Calculated properties

1. orthorhombic Ga₂GeO₅ (space group Cmcm), at 300 K: DFT (r2SCAN) frequency below which heat is carried (50%) 72 cm-1, frequency below which heat is carried (90%) 294 cm-1
2. cubic Cu₂O₃ (space group Ia3̄): DFT (r2SCAN) vibrational free energy (50 K) 63 meV/atom, vibrational free energy (100 K) 62 meV/atom, vibrational free energy (200 K) 54 meV/atom, vibrational free energy (298 K) 37 meV/atom, vibrational free energy (600 K) -48 meV/atom, vibrational free energy (1000 K) -218 meV/atom
3. Fe2C (space group Pnnm): DFT (r2SCAN) mean on site force constant (Fe) 204 N/m, mean on site force constant (C) 241 N/m
4. trigonal Bi₂Sn₂Te₅ (space group P3̄m1): r2SCAN and r2SCAN+rVV10 highest polar longitudinal frequency 141 cm-1
5. trigonal Pd₂In₃ (space group P3̄m1): DFT (r2SCAN) resistivity rise at 300 K 0.35 % per K, resistivity at 77 K 1.7 μΩ cm, resistivity of 8nm wire along best of three axes at 300 K 21 μΩ cm, current weighted mean free path at 300 K 18 nm, Drude lifetime at 300 K 17 fs, electronic thermal conductivity by Wiedemann Franz at 300 K 84 W/(m K)
6. CaTaNbO6 (space group P-31c), electrons: HSE06 + spin-orbit coupling Seebeck coefficient at 900 K (doping 1e+18 per cm³) -887 μV/K, Seebeck coefficient at 900 K (doping 1e+19 per cm³) -688 μV/K, Seebeck coefficient at 900 K (doping 1e+20 per cm³) -490 μV/K, Seebeck coefficient at 900 K (doping 1e+21 per cm³) -296 μV/K
7. rhombohedral Sr₃Cr(BO₃)₃ (space group R3̄), at 600 K: r2SCAN+U frequency below which heat is carried (50%) 61 cm-1, frequency below which heat is carried (90%) 169 cm-1
8. orthorhombic Na₃Y(CO₃)₃ (space group Ama2): DFT (r2SCAN) mean on site force constant (Na) 56 N/m, mean on site force constant (Y) 224 N/m, mean on site force constant (C) 909 N/m, mean on site force constant (O) 395 N/m
9. monoclinic SrMo₃O₆(PO₄)₂ (space group P2₁/m): r2SCAN+U nearest neighbours (P–O) 1.51 Å, nearest neighbours (Mo–O) 1.68 Å, nearest neighbours (Sr–O) 2.53 Å
10. orthorhombic MgSeO₄ (space group Cmcm): DFT (r2SCAN) strongest infrared line 799 cm-1, strongest infrared line's intensity 586 km/mol, total infrared intensity 2868 km/mol, highest polar longitudinal frequency 993 cm-1
11. rhombohedral Bi2Te3 (space group R-3m), at 300 K: r2SCAN+rVV10 median speed (heat carriers along the worst direction) 0.71 km/s, median lifetime (heat carriers along the worst direction) 46 ps
12. orthorhombic BaCuScTe₂Se (space group Cmcm): r2SCAN+rVV10 (remark: without LO-TO splitting) highest zone-center phonon 232 cm⁻¹
13. orthorhombic TbWB₄ (space group Pbam): DFT (r2SCAN) mean on site force constant (Tb) 212 N/m, mean on site force constant (W) 422 N/m, mean on site force constant (B) 252 N/m
14. orthorhombic Ag₂HgSnSe₂S₂ (space group Fmm2), n-type carriers: r2SCAN + spin-orbit coupling (remark: The undoped crystal's own electrons and holes change the coefficient by 10 μV/K or more up to 10¹⁸ per cm³ at 300 K, up to 10¹⁹ at 600 K and up to 10¹⁹ at 900 K, and the second set's often at heavier doping and lower temperature too. Those values hang on the gap, and on giving electrons and holes the same relaxation time. r2SCAN usually makes a gap too narrow. HSE06 gives these bands a gap of 0.59 eV) Seebeck coefficient at 600 K (doping 1e+18 per cm³) -69 μV/K, Seebeck coefficient at 600 K (doping 1e+19 per cm³) -92 μV/K
15. monoclinic AgSn₂As₃ (space group Cc): r2SCAN+rVV10 (remark: may be too low, without LO-TO splitting) highest phonon frequency 237 cm-1
16. monoclinic ZnWO₄ (space group P2₁/c), n-type carriers: HSE06 + spin-orbit coupling Seebeck coefficient at 300 K (doping 1e+18 per cm³) -499 μV/K, Seebeck coefficient at 300 K (doping 1e+19 per cm³) -305 μV/K, Seebeck coefficient at 300 K (doping 1e+20 per cm³) -136 μV/K, Seebeck coefficient at 300 K (doping 1e+21 per cm³) -23 μV/K